Simulation summary

| Formula | Case | Method | Remark | Transition level above valence band of amorphous SiO2 (0/-1) [eV] | Transition level below conduction band of amorphous SiO2 (0/-1) [eV] |
|---|---|---|---|---|---|
| polar-face SiO2/4H-SiC structure with one Si atom near the interface replaced by C | 1.4 Å into the 4H-SiC from interface 2, the C face, (000-1), of 4H-SiC against SiO2, at a site bonded to 4 C | HSE06 | one site in one model; one charge is only metastable; this method missed its lab check | 6.00 | 1.47 |